Simulation summary

Al1 Ge1 Sb1 (#164) by r2SCAN+SOC → volume per atom 27.8 A^3/atom